hydroxylated wurtzite ZnO(0001), with 5.6 bridging OH per nm², surface Zn atom (bonded to 4 O; 1.3 Å below the adsorbate-free surface's top heavy atom; one of 2 alike) beside the adsorbed product of the step O-H* + Ti(OiPr)4 → O-Ti(OiPr)3* + iPrOH, coverage 0.92 per nm²
functional: r2SCAN ΔSCF on r2SCAN+rVV10 geometries
remark: its lab check passed, but had no case like this; the slab has an unscreened polarization field; the product may have lower forms
screening component of the substrate-referenced zinc 2p3/2 binding-energy shift: 0.16 eV